First-principles data

| compound | symmetry | system | method | remark | result |
|---|---|---|---|---|---|
| Cd3Hg2SeTe4 | #119 | - | DFT-LDA | - | lowest q = 0 optical phonon frequency ν_opt (minus sign if imaginary) 16.23 cm⁻¹ |
| SrGaPO | #156 | with the lattice vectors of BaGaPO | PBEsol+D3 | - | calculated minimum direct band gap 1.489 eV |
| ScY3Ag2 | #123 | - | rev-vdW-DF2 | - | calculated energy gap 0.00 eV |
| NbTe2Cl2 | C2/m | - | optB88-vdW | - | formation energy per atom -0.89 eV atom⁻¹ |
| BaPt2Cd | #166 | - | DFT (PBEsol) | - | θD from the mean sound velocity 181.7 K |
| Cd5PbSe6 | #12 | - | PET-OMAD-S (machine-learned potential) | - | formation energy per atom -0.48 eV atom⁻¹ |
| strontium dioxide (SrO2) | #63 | +2.25% uniaxial strain parallel to [001] | r2SCAN meta-GGA | - | elastic strain energy 3.934 meV atom⁻¹; uniaxial stress (tension positive) 3.120 GPa |
| Y2InTaO7 | #40 | - | HSE06 hybrid DFT | - | calculated minimum direct band gap 5.009 eV |
| MgZrIrCo | #216 | under biaxial strain of +1.5% in the (110) plane | HSE12 | - | lowest q = 0 optical phonon frequency ν_opt (minus sign if imaginary) 180.1 cm⁻¹ |
| MgLaLuSiO6 | #146 | - | DFT (PBEsol) | without LO-TO splitting | highest-frequency Γ mode without LO–TO splitting 746 cm⁻¹ |
| sphalerite zinc(II) selenide | - | - | optB88-vdW | - | energy difference ΔE with respect to the wurtzite phase -3.94 meV atom⁻¹ |
| TiSnO4 | Cmmm | on the lattice of HfSnO4 | DD-RSH-CAM | - | calculated minimum direct band gap 3.965 eV |